- Nb<sub>2</sub>AuC (P6<sub>3</sub>/mmc), B substitutional on C, on 1 of 8 sublattice sites: DFT (r2SCAN) substitution energy 0.48 eV
- Zr<sub>3</sub>Cr<sub>8</sub>Al (P3m1), Hf substitutional on Zr (next to 12 Cr and 4 Zr), on 1 of 9 sublattice sites: r2SCAN+SOC substitution energy -0.25 eV
- Ag<sub>2</sub>HgSnS<sub>2</sub>Se<sub>2</sub> (C2), As substitutional on S, on 1 of 8 sublattice sites: DFT (r2SCAN) substitution energy 1.20 eV
- VPt3 (Pm-3m), Nb substituting for Pt, 1 in 24: DFT (r2SCAN) substitution energy -0.20 eV
- cubic MgO<sub>2</sub>, Zr substitutional on Mg, on 1 of 8 sublattice sites: BEEF-vdW substitution energy -2.09 eV
- Hf<sub>3</sub>S<sub>3</sub>Se<sub>2</sub>Te (P3m1), Sb substitutional on Te, on 1 of 4 sublattice sites: vdW-DF-cx (remark: doubtful: it includes the strain energy of another functional's geometry) substitution energy 1.21 eV
- PuH<sub>3</sub> (P6<sub>3</sub>/mmc), Hf substitutional on Pu, on 1 of 6 sublattice sites: MS1 (remark: not the ground state; doubtful: it includes the strain energy of another functional's geometry) substitution energy 0.01 eV
- Nb<sub>3</sub>Cr<sub>3</sub>C (Fd-3m), Ti substitutional on Cr (6-fold site), on 1 of 12 sublattice sites: MACE-MPA-0 (machine-learned potential) substitution energy 0.16 eV
- ZrGe<sub>2</sub>N<sub>4</sub> (R3m), Sn substitutional on Ge (3-fold site), on 1 of 8 sublattice sites: PET-OMat-S (machine-learned potential) substitution energy 0.25 eV
- Y7Ga3N2 (P2/m), Hg substituting for Ga (12-fold site), 1 in 6: DFT-PBEsol substitution energy 0.07 eV
- Nb<sub>14</sub>ZnSn (P4/mmm), Ta substitutional on Nb (site 1 of 5), on 1 of 28 sublattice sites: MACE-MPA-0 (machine-learned potential) substitution energy 0.06 eV
- Cu2Al3 (P-3m1), Ga substituting for Cu, 1 in 12: DFT-PBEsol substitution energy 1.55 eV
- SrCu<sub>3</sub> (R-3m), Au substitutional on Cu (site 1 of 2), on 1 of 24 sublattice sites: BEEF-vdW substitution energy -0.63 eV
- Pb<sub>4</sub>SnSSe<sub>4</sub> (R3m), P substitutional on S, on 1 of 4 sublattice sites: DFT-PBEsol (remark: doubtful) substitution energy 1.36 eV
- Mg<sub>2</sub>CuGaS<sub>4</sub> (I-42m), Se substitutional on S, on 1 of 16 sublattice sites: DFT-PBEsol substitution energy 0.43 eV
- HfSi<sub>2</sub>C<sub>3</sub> (P3m1), Ta substitutional on Si (site 3 of 4), on 1 of 16 sublattice sites: DFT (r2SCAN) substitution energy 1.39 eV
- Ti<sub>3</sub>AlC (R-3m), Tl substitutional on Al, on 1 of 7 sublattice sites: r2SCAN+rVV10 substitution energy 0.49 eV
- orthorhombic MgGeN<sub>2</sub> (Pna2<sub>1</sub>), Pd substitutional on Ge, on 1 of 8 sublattice sites: rSCAN (remark: doubtful: it includes the strain energy of another functional's geometry) substitution energy 5.69 eV
- Y<sub>2</sub>ZrInC (P4/mmm), Zn substitutional on In, on 1 of 6 sublattice sites: DFT (r2SCAN) substitution energy 1.29 eV
- CuAlTe2 (I-42d), Pt substituting for Al, 1 in 10: r2SCAN+rVV10 (remark: doubtful) substitution energy 1.94 eV
- Ba2MgRuO6 (Fm-3m), Os substituting for Ru, 1 in 4: DFT (LDA) (remark: not the ground state; doubtful: it includes the strain energy of another functional's geometry) substitution energy -1.21 eV
- WC-type MoC, Pt substitutional on Mo, on 1 of 18 sublattice sites: DFT (LDA) (remark: doubtful: it includes the strain energy of another functional's geometry) substitution energy 2.97 eV
- NbAu<sub>2</sub> (P6/mmm), Ag substitutional on Nb, on 1 of 9 sublattice sites: OFR2 (remark: doubtful: it includes the strain energy of another functional's geometry) substitution energy 1.27 eV
- Ag3PSe4 (P-43n), Sn substituting for P, 1 in 4: MACE-MPA-0 (machine-learned potential) substitution energy -0.82 eV
- infinite-layer CaCuO<sub>2</sub>, Si substitutional on Cu, on 1 of 8 sublattice sites: r2SCAN+SOC substitution energy -4.60 eV
- Zr<sub>2</sub>Pd<sub>9</sub>Cu (P4/mmm), Ti substitutional on Zr, on 1 of 4 sublattice sites: PET-OMat-S (machine-learned potential) substitution energy 0.77 eV
- Sc<sub>4</sub>IrZn<sub>3</sub> (P4/mmm), Ta substitutional on Sc, on 1 of 16 sublattice sites: hybrid DFT (HSE06) (remark: doubtful: it includes the strain energy of another functional's geometry) substitution energy 1.16 eV
- Y<sub>2</sub>I<sub>3</sub> (C2/m), Zr substitutional on Y (9-fold site), on 1 of 12 sublattice sites: r2SCAN+D3(BJ)-ATM substitution energy 1.26 eV
- Sc<sub>2</sub>CoSnO<sub>6</sub> (R3), N substitutional on O (site 1 of 2), on 1 of 24 sublattice sites: DFT (r2SCAN) (remark: doubtful: two programs disagree under PBEsol) substitution energy 4.41 eV
- Hf<sub>5</sub>NbN<sub>6</sub> (R32), vanadium substitutional on Hf (site 2 of 2), on 1 of 20 sublattice sites: DFT-PBEsol substitution energy 2.03 eV
- Sc<sub>4</sub>SiTe<sub>3</sub> (P2/c), Se substitutional on Te (site 1 of 3), on 1 of 12 sublattice sites: DFT-PBEsol substitution energy -0.94 eV
- FeV2O4 (Fd-3m), Ti substituting for V, 1 in 8: hybrid DFT (HSE06) (remark: doubtful: it includes the strain energy of another functional's geometry) substitution energy -1.04 eV